Task: estimate the r2SCAN + Boltzmann transport with a constant mean free path result for Li₅Ni₃N₃ (P6̄2m) (r2SCAN lattice parameters and atomic positions) (remark: this method missed its lab check; a component's sign depends on the scattering that is assumed; so anisotropic that a polycrystal's value can lie far from the mean; numerically unsure, as it hardly conducts in one direction).
Answer: ordinary Hall coefficient for B ∥ a and ωcτ ≪ 1 at 295 K (RH < 0 for electrons) 0.100 ×10⁻¹⁰ m³/C, initial slope dρ_H/dB of the ordinary Hall resistivity at 295 K for B ∥ c (negative if electron-like) -16.3 ×10⁻¹⁰ m³/C and ordinary RH at 295 K (low-field limit, directional average, negative if electron-like) -5.38 ×10⁻¹⁰ m³/C

Task: estimate the PBEsol + Boltzmann transport with a constant mean free path result for SrAu₂Ge₂ (I4/mmm) (r2SCAN lattice parameters and atomic positions) (remark: the same calculation in r2SCAN missed its lab check).
Answer: ordinary Hall coefficient for B ∥ a and ωcτ ≪ 1 at 295 K (RH < 0 for electrons) 1.57 ×10⁻¹⁰ m³/C, initial slope dρ_H/dB of the ordinary Hall resistivity at 295 K for B ∥ c (negative if electron-like) -2.52 ×10⁻¹⁰ m³/C and ordinary RH at 295 K (low-field limit, directional average, negative if electron-like) 0.208 ×10⁻¹⁰ m³/C

Task: estimate the LAK + Boltzmann transport with a constant mean free path result for Pt₅P₂ (C2/c) (crystal structure from r²SCAN, cell edges b, c, a in order of increasing length) (remark: the same calculation in r2SCAN missed its lab check; a component's sign depends on the scattering that is assumed).
Answer: ordinary RH at 295 K (low-field limit, directional average, negative if electron-like) 0.614 ×10⁻¹⁰ m³/C

Q: What does LAK + Boltzmann transport with a constant mean free path give for cubic perovskite SrNbO₃ (r2SCAN lattice parameters and atomic positions) (remark: the same calculation in r2SCAN missed its lab check)?
A: The ordinary Hall coefficient for ωcτ ≪ 1 at 295 K (RH < 0 for electrons) is -3.09 ×10⁻¹⁰ m³/C.

Task: estimate the HSE06 + Boltzmann transport with a constant relaxation time result for Zr₃Al₄C₆ (R3̄m) (r2SCAN lattice parameters and atomic positions) (remark: the same calculation in r2SCAN missed its lab check on Hall coefficients for a constant mean free path; a component's sign depends on the scattering that is assumed; may not be converged; so anisotropic that a polycrystal's value can lie far from the mean).
Answer: ordinary Hall coefficient for B ∥ a and ωcτ ≪ 1 at 295 K (RH < 0 for electrons) 2.31 ×10⁻¹⁰ m³/C, initial slope dρ_H/dB of the ordinary Hall resistivity at 295 K for B ∥ c (negative if electron-like) -4.29 ×10⁻¹⁰ m³/C and ordinary RH at 295 K (low-field limit, directional average, negative if electron-like) 0.114 ×10⁻¹⁰ m³/C

Task: estimate the RPBE + Boltzmann transport with electron-phonon scattering result for Ti2Cu (I4/mmm) (remark: the same calculation in r2SCAN missed its lab check on Hall coefficients for a constant mean free path).
Answer: ordinary Hall coefficient for B ∥ a and ωcτ ≪ 1 at 295 K (RH < 0 for electrons) 7.41 ×10⁻¹⁰ m³/C, initial slope dρ_H/dB of the ordinary Hall resistivity at 295 K for B ∥ c (negative if electron-like) 1.05 ×10⁻¹⁰ m³/C, ordinary RH at 295 K (low-field limit, directional average, negative if electron-like) 5.29 ×10⁻¹⁰ m³/C and Hall mobility μH limited by electron-phonon scattering (T = 295 K, from orientationally averaged quantities) 21 cm²/Vs

Task: estimate the r2SCAN + Boltzmann transport with a constant mean free path result for TaRhTe₄ (Pmn2₁) (r²SCAN geometry, a < b < c setting) (remark: this method missed its lab check; without dispersion, so weakly bound layers or chains may lie too far apart; its Fermi surface is small, so slight doping could change this greatly; the bands' parts of the mean Hall coefficient nearly cancel, so unequal scattering could change even its sign; so anisotropic that a polycrystal's value can lie far from the mean).
Answer: ordinary Hall coefficient for B ∥ a and ωcτ ≪ 1 at 295 K (RH < 0 for electrons) 261 ×10⁻¹⁰ m³/C, ordinary RH (B ∥ b, B → 0, 295 K) 135 ×10⁻¹⁰ m³/C, initial slope dρ_H/dB of the ordinary Hall resistivity at 295 K for B ∥ c (negative if electron-like) -110 ×10⁻¹⁰ m³/C and ordinary RH at 295 K (low-field limit, directional average, negative if electron-like) 95.4 ×10⁻¹⁰ m³/C

Q: What does HSE06 + Boltzmann transport with a constant mean free path give for L10 PtZn (r2SCAN lattice parameters and atomic positions) (remark: the same calculation in r2SCAN missed its lab check)?
A: The ordinary Hall coefficient for B ∥ a and ωcτ ≪ 1 at 295 K (RH < 0 for electrons) is -0.163 ×10⁻¹⁰ m³/C, the initial slope dρ_H/dB of the ordinary Hall resistivity at 295 K for B ∥ c (negative if electron-like) is 4.17 ×10⁻¹⁰ m³/C and the ordinary RH at 295 K (low-field limit, directional average, negative if electron-like) is 1.28 ×10⁻¹⁰ m³/C.

Q: What does PBEsol + Boltzmann transport with a constant relaxation time give for Zr₄NiP (P4/mcc) (r2SCAN lattice parameters and atomic positions) (remark: the same calculation in r2SCAN missed its lab check on Hall coefficients for a constant mean free path)?
A: The ordinary Hall coefficient for B ∥ a and ωcτ ≪ 1 at 295 K (RH < 0 for electrons) is 1.83 ×10⁻¹⁰ m³/C, the initial slope dρ_H/dB of the ordinary Hall resistivity at 295 K for B ∥ c (negative if electron-like) is -1.44 ×10⁻¹⁰ m³/C and the ordinary RH at 295 K (low-field limit, directional average, negative if electron-like) is 0.744 ×10⁻¹⁰ m³/C.

Task: estimate the PBEsol + Boltzmann transport with a constant mean free path result for La₄Pb₃ (I4̄3d) (r2SCAN lattice parameters and atomic positions) (remark: the same calculation in r2SCAN missed its lab check; its Fermi surface is small, so slight doping could change this greatly; it has a gap, or nearly one, in some functional, so may be no metal; the mean Hall coefficient's sign depends on the scattering that is assumed).
Answer: ordinary Hall coefficient for ωcτ ≪ 1 at 295 K (RH < 0 for electrons) -95.8 ×10⁻¹⁰ m³/C

Task: estimate the HSE06 + Boltzmann transport with a constant mean free path result for monoclinic molybdenum ditelluride (r²SCAN geometry, b < a < c setting) (remark: the same calculation in r2SCAN missed its lab check; without dispersion, so weakly bound layers or chains may lie too far apart; its Fermi surface is small, so slight doping could change this greatly; so anisotropic that a polycrystal's value can lie far from the mean).
Answer: ordinary RH at 295 K (low-field limit, directional average, negative if electron-like) -82.4 ×10⁻¹⁰ m³/C

Q: What does HSE06 + Boltzmann transport with a constant mean free path give for BaRu2P2 (I4/mmm) (r2SCAN structure) (remark: the same calculation in r2SCAN missed its lab check)?
A: The ordinary Hall coefficient for B ∥ a and ωcτ ≪ 1 at 295 K (RH < 0 for electrons) is 6.74 ×10⁻¹⁰ m³/C, the initial slope dρ_H/dB of the ordinary Hall resistivity at 295 K for B ∥ c (negative if electron-like) is -7.17 ×10⁻¹⁰ m³/C and the ordinary RH at 295 K (low-field limit, directional average, negative if electron-like) is 2.10 ×10⁻¹⁰ m³/C.

Task: estimate the LAK + Boltzmann transport with a constant mean free path result for Pt₃Al (I4/mcm) (r2SCAN lattice parameters and atomic positions) (remark: the same calculation in r2SCAN missed its lab check; the lattice has imaginary phonons at 295 K in one or more functionals; the mean Hall coefficient's sign depends on the scattering that is assumed).
Answer: ordinary Hall coefficient for B ∥ a and ωcτ ≪ 1 at 295 K (RH < 0 for electrons) -0.481 ×10⁻¹⁰ m³/C, initial slope dρ_H/dB of the ordinary Hall resistivity at 295 K for B ∥ c (negative if electron-like) 0.711 ×10⁻¹⁰ m³/C and ordinary RH at 295 K (low-field limit, directional average, negative if electron-like) -0.083 ×10⁻¹⁰ m³/C

Task: estimate the HSE06 + Boltzmann transport with a constant mean free path result for 211 MAX phase vanadium aluminum carbide (r2SCAN lattice parameters and atomic positions) (remark: the same calculation in r2SCAN missed its lab check; a component's sign depends on the scattering that is assumed; so anisotropic that a polycrystal's value can lie far from the mean).
Answer: ordinary Hall coefficient for B ∥ a and ωcτ ≪ 1 at 295 K (RH < 0 for electrons) -1.50 ×10⁻¹⁰ m³/C, initial slope dρ_H/dB of the ordinary Hall resistivity at 295 K for B ∥ c (negative if electron-like) -0.661 ×10⁻¹⁰ m³/C and ordinary RH at 295 K (low-field limit, directional average, negative if electron-like) -1.22 ×10⁻¹⁰ m³/C

Task: estimate the r2SCAN + Boltzmann transport with a constant relaxation time result for ReGa₃ (P4₂/mnm) (r2SCAN lattice parameters and atomic positions) (remark: this method missed its lab check on Hall coefficients for a constant mean free path).
Answer: ordinary Hall coefficient for B ∥ a and ωcτ ≪ 1 at 295 K (RH < 0 for electrons) 4.29 ×10⁻¹⁰ m³/C, initial slope dρ_H/dB of the ordinary Hall resistivity at 295 K for B ∥ c (negative if electron-like) -24.2 ×10⁻¹⁰ m³/C and ordinary RH at 295 K (low-field limit, directional average, negative if electron-like) -5.22 ×10⁻¹⁰ m³/C

Q: What does PBEsol + Boltzmann transport with a constant mean free path give for Nb₂CS₂ (R3̄m) (r2SCAN lattice parameters and atomic positions) (remark: the same calculation in r2SCAN missed its lab check; without dispersion, so weakly bound layers or chains may lie too far apart; the mean Hall coefficient's sign depends on the scattering that is assumed; so anisotropic that a polycrystal's value can lie far from the mean)?
A: The ordinary Hall coefficient for B ∥ a and ωcτ ≪ 1 at 295 K (RH < 0 for electrons) is 0.674 ×10⁻¹⁰ m³/C, the initial slope dρ_H/dB of the ordinary Hall resistivity at 295 K for B ∥ c (negative if electron-like) is -7.04 ×10⁻¹⁰ m³/C and the ordinary RH at 295 K (low-field limit, directional average, negative if electron-like) is -1.90 ×10⁻¹⁰ m³/C.

Task: estimate the HSE06 + Boltzmann transport with a constant mean free path result for CrB-type HfAl (r2SCAN-relaxed structure, a < c < b) (remark: the same calculation in r2SCAN missed its lab check; so anisotropic that a polycrystal's value can lie far from the mean).
Answer: ordinary Hall coefficient for B ∥ a and ωcτ ≪ 1 at 295 K (RH < 0 for electrons) 13.2 ×10⁻¹⁰ m³/C, ordinary RH (B ∥ b, B → 0, 295 K) 1.18 ×10⁻¹⁰ m³/C, initial slope dρ_H/dB of the ordinary Hall resistivity at 295 K for B ∥ c (negative if electron-like) 1.83 ×10⁻¹⁰ m³/C and ordinary RH at 295 K (low-field limit, directional average, negative if electron-like) 5.42 ×10⁻¹⁰ m³/C

Task: estimate the PBEsol + Boltzmann transport with a constant relaxation time result for L12 LaPd₃ (r2SCAN lattice parameters and atomic positions) (remark: the same calculation in r2SCAN missed its lab check on Hall coefficients for a constant mean free path).
Answer: ordinary Hall coefficient for ωcτ ≪ 1 at 295 K (RH < 0 for electrons) 0.839 ×10⁻¹⁰ m³/C

Q: What does r2SCAN+SOC + Boltzmann transport with a constant relaxation time give for YNiP (P6₃/mmc) (r2SCAN lattice parameters and atomic positions) (remark: the same calculation in r2SCAN missed its lab check on Hall coefficients for a constant mean free path)?
A: The ordinary Hall coefficient for B ∥ a and ωcτ ≪ 1 at 295 K (RH < 0 for electrons) is -1.74 ×10⁻¹⁰ m³/C, the initial slope dρ_H/dB of the ordinary Hall resistivity at 295 K for B ∥ c (negative if electron-like) is 7.99 ×10⁻¹⁰ m³/C and the ordinary RH at 295 K (low-field limit, directional average, negative if electron-like) is 1.50 ×10⁻¹⁰ m³/C.

Task: estimate the HSE06 + Boltzmann transport with a constant mean free path result for Ni₂VGa (Fm3̄m) (r2SCAN lattice parameters and atomic positions) (remark: the same calculation in r2SCAN missed its lab check; the lattice has imaginary phonons at 295 K in one or more functionals).
Answer: ordinary Hall coefficient for ωcτ ≪ 1 at 295 K (RH < 0 for electrons) 2.77 ×10⁻¹⁰ m³/C

Task: estimate the r2SCAN + Boltzmann transport with a constant mean free path result for Hf₅Pd₉P₇ (Amm2) (r2SCAN-relaxed structure, a < c < b) (remark: this method missed its lab check; the bands' parts of the mean Hall coefficient nearly cancel, so unequal scattering could change even its sign; so anisotropic that a polycrystal's value can lie far from the mean).
Answer: ordinary Hall coefficient for B ∥ a and ωcτ ≪ 1 at 295 K (RH < 0 for electrons) -12.4 ×10⁻¹⁰ m³/C, ordinary RH (B ∥ b, B → 0, 295 K) 5.32 ×10⁻¹⁰ m³/C, initial slope dρ_H/dB of the ordinary Hall resistivity at 295 K for B ∥ c (negative if electron-like) 19.4 ×10⁻¹⁰ m³/C and ordinary RH at 295 K (low-field limit, directional average, negative if electron-like) 4.11 ×10⁻¹⁰ m³/C

Q: What does r2SCAN+SOC + Boltzmann transport with a constant relaxation time give for Ba3Al5 (P63/mmc) (r2SCAN structure) (remark: the same calculation in r2SCAN missed its lab check on Hall coefficients for a constant mean free path; the mean Hall coefficient's sign depends on the scattering that is assumed)?
A: The ordinary Hall coefficient for B ∥ a and ωcτ ≪ 1 at 295 K (RH < 0 for electrons) is 1.97 ×10⁻¹⁰ m³/C, the initial slope dρ_H/dB of the ordinary Hall resistivity at 295 K for B ∥ c (negative if electron-like) is -12.5 ×10⁻¹⁰ m³/C and the ordinary RH at 295 K (low-field limit, directional average, negative if electron-like) is -2.85 ×10⁻¹⁰ m³/C.

Q: What does HSE06 + Boltzmann transport with a constant relaxation time give for TiSnSb (Fddd) (r²SCAN geometry, a < b < c setting) (remark: the same calculation in r2SCAN missed its lab check on Hall coefficients for a constant mean free path; the mean Hall coefficient's sign depends on the scattering that is assumed)?
A: The ordinary Hall coefficient for B ∥ a and ωcτ ≪ 1 at 295 K (RH < 0 for electrons) is 0.093 ×10⁻¹⁰ m³/C, the ordinary RH (B ∥ b, B → 0, 295 K) is -7.05 ×10⁻¹⁰ m³/C, the initial slope dρ_H/dB of the ordinary Hall resistivity at 295 K for B ∥ c (negative if electron-like) is -3.10 ×10⁻¹⁰ m³/C and the ordinary RH at 295 K (low-field limit, directional average, negative if electron-like) is -3.35 ×10⁻¹⁰ m³/C.

Task: estimate the LAK + Boltzmann transport with a constant mean free path result for Sc₂Pt₃Si₂ (Pbam) (r²SCAN geometry, c < a < b setting) (remark: the same calculation in r2SCAN missed its lab check; the mean Hall coefficient's sign depends on the scattering that is assumed; so anisotropic that a polycrystal's value can lie far from the mean).
Answer: ordinary Hall coefficient for B ∥ a and ωcτ ≪ 1 at 295 K (RH < 0 for electrons) 22.1 ×10⁻¹⁰ m³/C, ordinary RH (B ∥ b, B → 0, 295 K) -20.0 ×10⁻¹⁰ m³/C, initial slope dρ_H/dB of the ordinary Hall resistivity at 295 K for B ∥ c (negative if electron-like) -15.8 ×10⁻¹⁰ m³/C and ordinary RH at 295 K (low-field limit, directional average, negative if electron-like) -4.58 ×10⁻¹⁰ m³/C

Q: What does r2SCAN+SOC + Boltzmann transport with a constant mean free path give for GeP₃ (germanium triphosphide) (R3̄m) (r2SCAN lattice parameters and atomic positions) (remark: the same calculation in r2SCAN missed its lab check)?
A: The ordinary Hall coefficient for B ∥ a and ωcτ ≪ 1 at 295 K (RH < 0 for electrons) is -2.19 ×10⁻¹⁰ m³/C, the initial slope dρ_H/dB of the ordinary Hall resistivity at 295 K for B ∥ c (negative if electron-like) is -2.29 ×10⁻¹⁰ m³/C and the ordinary RH at 295 K (low-field limit, directional average, negative if electron-like) is -2.22 ×10⁻¹⁰ m³/C.

Task: estimate the r2SCAN + Boltzmann transport with a constant relaxation time result for ReCoB (Pnma) (r²SCAN geometry, b < a < c setting) (remark: this method missed its lab check on Hall coefficients for a constant mean free path; a component's sign depends on the scattering that is assumed; so anisotropic that a polycrystal's value can lie far from the mean).
Answer: ordinary Hall coefficient for B ∥ a and ωcτ ≪ 1 at 295 K (RH < 0 for electrons) 0.126 ×10⁻¹⁰ m³/C, ordinary RH (B ∥ b, B → 0, 295 K) -3.36 ×10⁻¹⁰ m³/C, initial slope dρ_H/dB of the ordinary Hall resistivity at 295 K for B ∥ c (negative if electron-like) 1.85 ×10⁻¹⁰ m³/C and ordinary RH at 295 K (low-field limit, directional average, negative if electron-like) -0.462 ×10⁻¹⁰ m³/C

Q: What does r2SCAN + Boltzmann transport with a constant mean free path give for Nb4CoP (P4/mcc) (r2SCAN structure) (remark: this method missed its lab check; the mean Hall coefficient's sign depends on the scattering that is assumed; the bands' parts of the mean Hall coefficient nearly cancel, so unequal scattering could change even its sign)?
A: The ordinary Hall coefficient for B ∥ a and ωcτ ≪ 1 at 295 K (RH < 0 for electrons) is 0.041 ×10⁻¹⁰ m³/C, the initial slope dρ_H/dB of the ordinary Hall resistivity at 295 K for B ∥ c (negative if electron-like) is 3.03 ×10⁻¹⁰ m³/C and the ordinary RH at 295 K (low-field limit, directional average, negative if electron-like) is 1.04 ×10⁻¹⁰ m³/C.

Task: estimate the LAK + Boltzmann transport with a constant mean free path result for Li₂AuSn (F4̄3m) (r2SCAN lattice parameters and atomic positions) (remark: the same calculation in r2SCAN missed its lab check).
Answer: ordinary Hall coefficient for ωcτ ≪ 1 at 295 K (RH < 0 for electrons) 2.32 ×10⁻¹⁰ m³/C

Q: What does RPBE + Boltzmann transport with electron-phonon scattering give for LiRuGa2 (Fm-3m) (remark: the same calculation in r2SCAN missed its lab check on Hall coefficients for a constant mean free path)?
A: The ordinary Hall coefficient for ωcτ ≪ 1 at 295 K (RH < 0 for electrons) is 0.310 ×10⁻¹⁰ m³/C and the Hall mobility limited by electron-phonon scattering at T = 295 K is 1.5 cm²/Vs.

Q: What does LAK + Boltzmann transport with a constant mean free path give for α-LiBi (r2SCAN lattice parameters and atomic positions) (remark: the same calculation in r2SCAN missed its lab check; a component's sign depends on the scattering that is assumed; so anisotropic that a polycrystal's value can lie far from the mean)?
A: The ordinary Hall coefficient for B ∥ a and ωcτ ≪ 1 at 295 K (RH < 0 for electrons) is 1.40 ×10⁻¹⁰ m³/C, the initial slope dρ_H/dB of the ordinary Hall resistivity at 295 K for B ∥ c (negative if electron-like) is -0.374 ×10⁻¹⁰ m³/C and the ordinary RH at 295 K (low-field limit, directional average, negative if electron-like) is 0.806 ×10⁻¹⁰ m³/C.

Q: What does r2SCAN+SOC + Boltzmann transport with a constant relaxation time give for PdPb₂ (I4/mcm) (r2SCAN lattice parameters and atomic positions) (remark: the same calculation in r2SCAN missed its lab check on Hall coefficients for a constant mean free path; a component's sign depends on the scattering that is assumed)?
A: The ordinary Hall coefficient for B ∥ a and ωcτ ≪ 1 at 295 K (RH < 0 for electrons) is 0.617 ×10⁻¹⁰ m³/C, the initial slope dρ_H/dB of the ordinary Hall resistivity at 295 K for B ∥ c (negative if electron-like) is -2.57 ×10⁻¹⁰ m³/C and the ordinary RH at 295 K (low-field limit, directional average, negative if electron-like) is -0.445 ×10⁻¹⁰ m³/C.

Q: What does HSE06 + Boltzmann transport with a constant relaxation time give for ScFeB₄ (Pbam) (r²SCAN geometry, c < a < b setting) (remark: the same calculation in r2SCAN missed its lab check on Hall coefficients for a constant mean free path; a component's sign depends on the scattering that is assumed)?
A: The ordinary Hall coefficient for B ∥ a and ωcτ ≪ 1 at 295 K (RH < 0 for electrons) is -21.7 ×10⁻¹⁰ m³/C, the ordinary RH (B ∥ b, B → 0, 295 K) is -18.7 ×10⁻¹⁰ m³/C, the initial slope dρ_H/dB of the ordinary Hall resistivity at 295 K for B ∥ c (negative if electron-like) is -104 ×10⁻¹⁰ m³/C and the ordinary RH at 295 K (low-field limit, directional average, negative if electron-like) is -48.2 ×10⁻¹⁰ m³/C.